Calculated properties

We ran r2SCAN on HSE06 geometries on a titanium–silicon defect pair (Ti<sub>Zr</sub>–Si<sub>Zr</sub>) in monoclinic ZrO<sub>2</sub> (P2<sub>1</sub>/c, #14) (charge -1, spin 1/2, about C1 symmetry, nucleus: Zr with 7 O at 2.07 to 2.25 Å, 3.37 Å from the atom with the most spin) (remark: hardly checked against measurements for such a metal; the isotropic part is numerically unsure by about 3 MHz; the isotropic part lacks core polarization; in a test radical the isotropic part was over 25% off the all-electron value) and found that its ⁹¹Zr isotropic hyperfine coupling constant is -3.24 MHz.